First-principles data

one Nb atom on defect-free freestanding single-layer 1T-TiS₂ | rev-vdW-DF2 on r2SCAN+rVV10 geometries (remark: not checked against measurements; a lower state that displaces an atom of the sheet isn't counted) | barrier to pass through the sheet from its deepest site: 1.62 eV
one Fe atom on substrate-free monolayer 1H-MoTe₂ with an isolated O_Te point defect in the top Te sublayer | RPBE on r2SCAN+rVV10 geometries (remark: not checked against measurements; assumes that the spin changes freely) | barrier to pass through the sheet from its deepest site: 1.06 eV